Simulation summary

formula, case, method, remark, (+1/0) charge transition level above the VBM of monolayer MoS₂ [eV]
S_O substitutional defect near the interface of amorphous HfO₂ on 1L MoS₂, "within a-HfO₂, 5.5 Å beyond interface 2, first shell of 3 Hf", TASK, one site in one model; a metastable level in HSE06; the same calculation in HSE06 missed its lab check, 0.79
Mo_Al substitutional defect near the interface of amorphous Al₂O₃ on 1L MoS₂, "within a-Al₂O₃, 2.3 Å beyond interface 1, first shell of 4 O", HISS, one site in one model; one charge is only metastable; the same calculation in HSE06 missed its lab check, 2.46